DFT results

Sc8C3OS4 (R-3m, No. 166) / r2SCAN meta-GGA (remark: metallic, and in good metals electrons carry most of the heat) / Pugh's ratio B/G 1.36 / vl 8.39 km s⁻¹ / shear sound velocity 5.11 km s⁻¹ / Debye-averaged speed of sound 5.65 km s⁻¹ / θD 683 K / minimum lattice thermal conductivity 1.7 W/(m K)
Hf3NiIr2ZnGa2 (Amm2) / r2SCAN meta-GGA / compression modulus 174 GPa
K2CdNp3O12 (P-1, No. 2) / r2SCAN+U / main component Vzz of the EFG tensor at K -0.62 ×10²¹ V/m² / ηQ(K) 0.54 / magnitude of the K quadrupole coupling constant 0.904 MHz / position of the highest-frequency peak in the potassium NQR spectrum 0.474 MHz / main component Vzz of the EFG tensor at Cd -5.28 ×10²¹ V/m² / ηQ(Cd) 0.41
SrLaTe2 (R-3m) / r2SCAN+rVV10 / mean atoms-in-molecules (AIM) basin volume for Sr 20.3 Å³ / mean atoms-in-molecules (AIM) basin volume for La 25.1 Å³ / mean atoms-in-molecules (AIM) basin volume for Te 47.3 Å³
Sr2ZnTaO6 (C2/m) / r2SCAN meta-GGA / magnetization M 0.1 μ_B/atom
Zr3Ni8Cu (R3m, No. 160) / r2SCAN meta-GGA / main component Vzz of the EFG tensor at Cu -0.29 ×10²¹ V/m² / ηQ(Cu) 0.00 / magnitude of the Cu quadrupole coupling constant 1.52 MHz / position of the highest-frequency peak in the copper NQR spectrum 0.758 MHz
La5B4N9 (Pbcm, No. 57) / HSE06 hybrid DFT / calculated minimum direct band gap 2.20 eV / calculated E_gap with SO coupling 2.20 eV
Mg2GaSbO6 (R3) / r2SCAN meta-GGA / mean atoms-in-molecules (AIM) basin volume for Mg 4.6 Å³ / mean atoms-in-molecules (AIM) basin volume for Ga 7.3 Å³ / mean atoms-in-molecules (AIM) basin volume for Sb 9.0 Å³ / mean atoms-in-molecules (AIM) basin volume for O 13.0 Å³
PrFeSi2 (Cmcm) / r2SCAN meta-GGA / main component Vzz of the EFG tensor at Fe -1.24 ×10²¹ V/m² / ηQ(Fe) 0.26
FeCo5Ga6 (Immm, No. 71) / r2SCAN meta-GGA / density of states at the Fermi level 0.30 per eV per atom
Hf3Co2Zn3 (P-62m, No. 189) / r2SCAN meta-GGA / mean atoms-in-molecules (AIM) basin volume for Hf 14.4 Å³ / mean atoms-in-molecules (AIM) basin volume for Co 16.6 Å³ / mean atoms-in-molecules (AIM) basin volume for Zn 17.6 Å³
LaPS4 (P2_1/m, No. 11) / r2SCAN with spin–orbit coupling / spin splitting ΔEVB 0.00 meV / spin-splitting coefficient αVB 0.00 eV Å / conduction-band spin splitting 0.00 meV / linear spin-splitting coefficient of the conduction band 0.00 eV Å
Hf3Co4Zn (R-3m, No. 166) / r2SCAN meta-GGA / orbital-resolved DOS at EF for Hf 5d (eV⁻¹ per Hf atom) 0.34 / orbital-resolved DOS at EF for Co 3d (eV⁻¹ per Co atom) 0.20 / orbital-resolved DOS at EF for Zn 3d (eV⁻¹ per Zn atom) 0.007
Cs2CaMnCl6 (Fm-3m) / r2SCAN+U+rVV10 / energy separation to the next valence band of the same spin 0.00 eV
MnNiCuAl (F-43m, No. 216) / r2SCAN meta-GGA / reflectance at a wavelength of 450 nm 42 % / reflectance at a wavelength of 550 nm 45 % / reflectance at a wavelength of 633 nm 48 % / reflectance at a wavelength of 650 nm 49 %
MgFeF4 (Cmmm, No. 65) / r2SCAN+U / Weiss temperature 4.7 K